1. NbPt$_{3}$Al$_{2}$ (P4/mmm, no. 123): GGA-PBEsol bulk modulus B 222 GPa
2. BaCa$_{2}$Mg (P4mm, no. 99): PET-OMat-S (machine-learned potential) bulk modulus B 15 GPa
3. chromium selenide bromide (CrSeBr) (Pmmn, no. 59): rVV10 bulk modulus B 32 GPa
4. Ta$_{4}$OsRu$_{3}$ (C2, no. 5): PET-MAD-S 1.6 (machine-learned potential) bulk modulus B 210 GPa
5. Ti10Zn8AlGa (I4/mmm): PET-OMat-S (machine-learned potential) bulk modulus B 104 GPa
6. Ca$_{2}$Pt$_{2}$In (C2/c, no. 15): r²SCAN bulk modulus B 77 GPa
7. WRh$_{2}$Co (Ama2, no. 40): PET-OMat-S (machine-learned potential) bulk modulus B 267 GPa
8. Y2Pd6Si (R-3m): PET-MAD-S 1.6 (machine-learned potential) bulk modulus B 135 GPa
9. Mo$_{3}$Ni (Pm-3n, no. 223): GGA-PBEsol bulk modulus B 270 GPa
10. Hf$_{2}$NiSi$_{2}$ (C2/m, no. 12): GGA-PBEsol bulk modulus B 176 GPa
11. RhCo$_{3}$Pt (R3m, no. 160): GGA-PBEsol bulk modulus B 247 GPa
12. Ba$_{2}$Mg$_{6}$In (C2/m, no. 12): GGA-PBEsol bulk modulus B 28 GPa
13. Y$_{3}$ZnAl$_{2}$ (P-3m1, no. 164): MACE-MPA-0 (machine-learned potential) bulk modulus B 62 GPa
14. Fe11Si (Cmmm): r²SCAN (remark: doubtful) bulk modulus B 173 GPa
15. CaNi$_{4}$Sb$_{2}$ (I4/mcm, no. 140): SevenNet-l3i5 (machine-learned potential) bulk modulus B 107 GPa
16. Mo$_{2}$Al (P-3m1, no. 164): EAM (force field) bulk modulus B 145 GPa
17. CrMnSb$_{2}$O$_{8}$ (Cmmm, no. 65): GGA-PBEsol (remark: not the ground state) bulk modulus B 190 GPa
18. La2GaAl2Si3 (Pm): PET-MAD-S 1.6 (machine-learned potential) bulk modulus B 62 GPa
19. Ag$_{7}$In$_{3}$ (C2/m, no. 12): PET-OMat-S (machine-learned potential) bulk modulus B 69 GPa
20. RhAg$_{3}$Zn$_{4}$ (P4/mmm, no. 123): PET-MAD-S 1.6 (machine-learned potential) bulk modulus B 102 GPa
21. Lu$_{3}$NiGa$_{2}$In$_{2}$Ge (Amm2, no. 38): PET-OMat-S (machine-learned potential) bulk modulus B 78 GPa
22. La2AuZnSi2 (P-6m2): PET-OMAD-S (machine-learned potential) bulk modulus B 84 GPa
23. Hf$_{6}$MoAl (I4/mmm, no. 139): MACE-MPA-0 (machine-learned potential) bulk modulus B 126 GPa
24. CsRbPdSe$_{2}$ (Imm2, no. 44): GGA-PBEsol bulk modulus B 29 GPa
25. SrAg$_{2}$GaGe (I4mm, no. 107): MACE-MPA-0 (machine-learned potential) bulk modulus B 55 GPa
26. La$_{2}$Pt$_{2}$Si$_{3}$Ge (Amm2, no. 38): PET-MAD-S 1.6 (machine-learned potential) bulk modulus B 95 GPa
27. SrZn$_{2}$Al$_{2}$ (I4/mmm, no. 139): GGA-PBEsol bulk modulus B 63 GPa
28. HfPdGe (Pnma, no. 62): PET-OMat-S+D3(BJ) (machine-learned potential) bulk modulus B 165 GPa
29. Sn$_{2}$Si$_{5}$C (Cm, no. 8): PET-OMAD-S (machine-learned potential) bulk modulus B 86 GPa
30. Nb$_{5}$C$_{2}$ (C2/c, no. 15): GGA-PBEsol bulk modulus B 226 GPa
31. Sc$_{2}$BiSbTe$_{6}$ (Pm, no. 6): PET-OMat-S+D3(BJ) (machine-learned potential) bulk modulus B 41 GPa
32. CaNiAgGe (P4/nmm, no. 129): GGA-PBEsol bulk modulus B 58 GPa